DFT results

Q: What does DD-RSH-CAM give for bismuth at the aluminum position in ordered Ga0.875Al0.125As [F-43m, no. 216] (ordered alloy)?
A: The distance from the Bi atom to its nearest neighbour, As (charge +2) is 2.67 Å, the displacement of the Bi atom from the lattice site (charge +2) is 0.05 Å, the distance from the Bi atom to its nearest neighbour, As (charge 0) is 2.75 Å and the displacement of the Bi atom from the lattice site (charge 0) is 0.26 Å.